Computed values

With HSE06, we obtain for AsBe$_3$H$_3$Sb$_2$Sr$_3$ in R3, rhombohedral an E$_{mix}$ (ref. SrBeAsH and SrBeSbH, both P3m1) of 6.834 meV atom⁻¹.